First-principles data

[ωB97M-V//PBE0-D3(BJ)] gas-phase reaction YCl3(NCMe) → YCl3 + MeCN, NCMe: acetonitrile (remark: not checked against measurements): reaction free energy at 700 K and 1 bar = 32 kJ mol⁻¹